formula; symmetry; experiment; method; result
rhombohedral F6LiSb; R-3; -; r2SCAN; "mass per unit volume 3.96 g/cc; E_hull (compound itself excluded from the hull) -151 meV atom⁻¹; cohesive energy Ec 3.92 eV atom⁻¹"
cubic Al3Cu2Gd3O12; Ia-3d; -; r2SCAN+U; "mass per unit volume 6.34 g/cc; E_hull (compound itself excluded from the hull) 79 meV atom⁻¹"
triclinic Rb3Se17Sn4Y18; P1; -; r2SCAN; "mass per unit volume 5.36 g/cc; E_hull (compound itself excluded from the hull) 7 meV atom⁻¹; cohesive energy Ec 4.98 eV atom⁻¹; electronic DOS g(EF) 0.27 per eV per atom"
PrC16Br2; Pmma; -; r2SCAN+rVV10; "mass per unit volume 2.89 g/cc; electronic DOS g(EF) 0.14 per eV per atom"
trigonal C6Mo2Ti5Zn2; P-3m1; -; r2SCAN; "mass per unit volume 6.19 g/cc; cohesive energy Ec 6.23 eV atom⁻¹; electronic DOS g(EF) 0.284 per eV per atom"
sodalite-type Al6Ca4O13; -; density = 2.5 g/cm³ (sodalite type, single crystal, directly measured density); r2SCAN+rVV10; "mass per unit volume 2.61 g/cc; E_hull (compound itself excluded from the hull) 71 meV atom⁻¹; cohesive energy Ec 6.28 eV atom⁻¹"
trigonal BiO6RhW; P3; -; r2SCAN; "mass per unit volume 8.35 g/cc; E_hull (compound itself excluded from the hull) 54 meV atom⁻¹"
tetragonal AgPtW; I4mm; -; r2SCAN; "mass per unit volume 16.89 g/cc; E_hull (compound itself excluded from the hull) 69 meV atom⁻¹; cohesive energy Ec 5.61 eV atom⁻¹; electronic DOS g(EF) 0.42 per eV per atom"